Formula  Space group  Method  Remark  Result
CsNaPb2Cl6  P4/mmm  PET-OMat-S+D3(BJ) (machine-learned potential)  without LO-TO splitting  highest phonon wavenumber at q = 0 (without LO–TO splitting) 236 cm-1
Cs4TiSnI12  R-3m  MACE-MPA-0 (machine-learned potential)  -  B_0 7 GPa
ScPb2SbO6  Imm2  AM05  -  harmonic mean of the directional hole effective masses 0.736 m₀
Be2N4SiSn  Aem2  vdW-DF  -  harmonic mean of the directional hole effective masses 0.913 m₀